Simulation summary

r2SCAN meta-GGA gives orthorhombic In<sub>2</sub>Ni<sub>4</sub>LaCa [Pmm2] an incompressibility of 77 GPa.
r²SCAN+rVV10 gives tetragonal C<sub>16</sub>H<sub>24</sub>AgKN<sub>4</sub>O<sub>12</sub> [I4/m] a modulus of rigidity of 6.8 GPa, a Young's modulus E of 18.4 GPa, a lateral contraction ratio ν of 0.35, a theoretical density of 1.93 g/cm3, a bulk modulus under hydrostatic loading of 20.2 GPa and a universal anisotropy index A^U of 6.9.
r2SCAN meta-GGA gives NiAuGa [Cmcm] a reflectance (λ = 450 nm) of 50 %, a reflectance (λ = 550 nm) of 51 %, a reflectance (λ = 633 nm) of 54 % and a reflectance (λ = 650 nm) of 55 %.
r2SCAN meta-GGA gives tetragonal Rh<sub>3</sub>RuY<sub>2</sub>Si<sub>4</sub> [P-4m2] a main component V<sub>zz</sub> of the EFG tensor at Y of -4.77 ×10²¹ V/m², an Y-site field-gradient asymmetry parameter of 0.12, a main component V<sub>zz</sub> of the EFG tensor at Ru of 1.79 ×10²¹ V/m², a Ru-site field-gradient asymmetry parameter of 0.00, a Ru quadrupolar coupling constant C<sub>Q</sub> (absolute value) of 19.9 MHz and a highest ν<sub>NQR</sub>(Ru) of 5.97 MHz.
r²SCAN+U predicts that rhombohedral GaNiF<sub>6</sub> [R-3] has an incompressibility of 46 GPa.
r²SCAN shifted to the HSE06 gap predicts that CaAgP [Pnma] has a refractive index along the a axis at 589 nm of 4.03, a RI at 589 nm (along b) of 3.79 and a refractive index n<sub>c</sub> at 589 nm of 4.65.
r²SCAN+U gives Ni3TeO6 [P21/c] an unsigned on-site spin magnetic moment (Ni, w/ SOC) of 1.68 Bohr magnetons.
r2SCAN meta-GGA predicts that orthorhombic TcRb<sub>2</sub>O<sub>4</sub> [Pnma] has a density of states effective mass for electrons of 3.5 mₑ, an effective density of states in the conduction band at room temperature of 1.7e+20 cm^-3, an energy of the next same-spin conduction band above the lowest conduction band of 0.00 eV, a spin splitting between the conduction band edges of 0.42 eV, an effective mass (holes) of 5.3 mₑ and a hole DOS effective mass of 3.5 mₑ.
r²SCAN+rVV10 gives triclinic C<sub>8</sub>H<sub>12</sub>I<sub>2</sub>N<sub>4</sub>Se<sub>2</sub> [P-1] a hole effective mass at 13° from [01−1] of 2.9 mₑ, a m<sub>h</sub>* (18° from a) of 6.6 mₑ and a hole effective mass at 7° from [1−1−1] of 18 mₑ.
r2SCAN meta-GGA gives TiMnPtGa [F-43m] an absorption cross section per unit volume of a small sphere in water from 400 to 700 nm of 13 μm²/μm³ and an absorption cross section per unit volume of a small sphere in water from 700 to 1350 nm of 4.5 μm²/μm³.
r2SCAN meta-GGA gives monoclinic V<sub>2</sub>CrS<sub>4</sub> [C2/m] a mean Cr Bader volume of 9.6 Å3, a mean V Bader volume of 9.7 Å3 and a mean S Bader volume of 21.4 Å3.
r2SCAN meta-GGA predicts that monoclinic ordered AgGa<sub>0.75</sub>Al<sub>0.25</sub> [C2/m] has a L* value of 91, an a* value of 0.00, a b* (CIELAB color) of -1 and a CIELAB chroma of 1.
r2SCAN meta-GGA predicts that Ba3Cu2In9 [Immm] has a real relative permittivity (n² − k²) at 633 nm of -4.5 and an imaginary part of the dielectric function at 633 nm of 25.
r2SCAN meta-GGA predicts that rhombohedral CuBiF<sub>6</sub> [R-3] has an incompressibility of 18 GPa.
r2SCAN meta-GGA gives orthorhombic PtRhNiMn [Pmmm] a mean atomic volume of 13 A^3/atom.
HSE06 hybrid DFT gives rhombohedral mercuric hexafluorosilicate [R-3] a calculated E<sub>gap</sub> of 5.2 eV.
r2SCAN meta-GGA predicts that monoclinic Mo<sub>2</sub>CuO<sub>7</sub> [P2/c] has an energy above hull (E<sub>hull</sub>) of 54 meV per atom, an E<sub>coh</sub> of 5.27 eV atom⁻¹ and a theoretical density of 4.01 g/cm3.
r2SCAN meta-GGA predicts that tetragonal Rh<sub>5</sub>Mg<sub>3</sub>P<sub>2</sub> [P4/mbm] has a maximum ρλ over the transport axes of 52.4 ×10⁻¹⁶ Ω m².
r²SCAN+rVV10 gives triclinic C<sub>6</sub>H<sub>26</sub>As<sub>2</sub>Mn<sub>3</sub>N<sub>8</sub>S<sub>6</sub> [P-1] a net spin moment of 0.1 μ_B/atom.
r2SCAN meta-GGA predicts that trigonal Ga<sub>2</sub>Pt<sub>3</sub>PdY<sub>2</sub> [P3m1] has a formation enthalpy of -1.1 eV atom⁻¹.
r2SCAN meta-GGA gives hexagonal ZrHfCTe [P-6m2] an absorption cross section per unit volume of a small sphere in water from 400 to 700 nm of 18 μm²/μm³ and an absorption cross section per unit volume of a small sphere in water from 700 to 1350 nm of 5.9 μm²/μm³.
r2SCAN meta-GGA predicts that ZnTa2O6 [P42/mnm] has an incompressibility of 207 GPa.
r²SCAN+rVV10 gives rhombohedral SnU<sub>3</sub>Cs<sub>3</sub>Se<sub>8</sub> [R-3m] a N(E<sub>F</sub>) with SOC of 0.32 per eV per atom.
r2SCAN meta-GGA gives CaMg2Cu2Si2 [R-3m] a main component V<sub>zz</sub> of the EFG tensor at Si of 1.56 ×10²¹ V/m² and a Si-site field-gradient asymmetry parameter of 0.00.
r²SCAN+rVV10 predicts that orthorhombic Bi<sub>5</sub>Y<sub>4</sub>La [Immm] has an interband part of Im ε(ω) at a photon energy of 3 eV of 13 and an interband part of Im ε(ω) at a photon energy of 5 eV of 8.7.
r2SCAN meta-GGA gives orthorhombic cobalt arsenic sulfide [Pca2<sub>1</sub>] a r²SCAN energy gap without spin-orbit interaction of 1.11 eV. In experiments on CoAsS (Pca21), the band gap is 0.5 eV (cobaltite).
r²SCAN+U predicts that rhombohedral PuCm<sub>6</sub>O<sub>12</sub> [R-3] has a Pu–O nearest-neighbor distance of 2.16 Å and a nearest-neighbour distance d(Cm–O) of 2.28 Å.
r²SCAN+rVV10 predicts that tetragonal NH<sub>4</sub>InI<sub>4</sub> [I4<sub>1</sub>/a] has an energy above hull (E<sub>hull</sub>) of 1 meV per atom, an E<sub>coh</sub> of 2.80 eV atom⁻¹, a theoretical density of 4.02 g/cm3 and a SOC-corrected formation energy of -0.538 eV atom⁻¹.
r²SCAN+rVV10 gives tetragonal ordered Ca<sub>4</sub>Sb<sub>0.5</sub>As<sub>2.5</sub> [I-4] an incompressibility of 49 GPa.
r2SCAN meta-GGA gives orthorhombic GaZnScGe [Pmmm] an unscreened free-carrier plasma energy ħω_p of 6.85 eV, a minimum principal-axis bare plasma energy ħω_p,min of 6.56 eV, a lowest plasmon energy of 15.15 eV, a LSPR quality factor −ε′/ε″ (λ = 633 nm) of 0.41, a solar absorptance at zero transmittance of 30 % and a visible light transmittance of a 10 nm film of 16 %.
r²SCAN+rVV10 shifted to the HSE06 gap predicts that orthorhombic BaNa<sub>4</sub>Cl<sub>6</sub> [Cmcm] has a refractive index in the long-wavelength limit of 1.64, a high-frequency dielectric constant of 2.69, an optical constant n at 589 nm of 1.66, a Δn(λ → ∞) of 0.016, a birefringence at 589 nm of 0.017 and an Abbe no. of 49.
r2SCAN meta-GGA gives orthorhombic ordered LaGa<sub>0.25</sub>Al<sub>0.75</sub> [Pmm2] a mean La Bader volume of 28.0 Å3, a mean Ga Bader volume of 33.0 Å3 and a mean Al Bader volume of 30.0 Å3.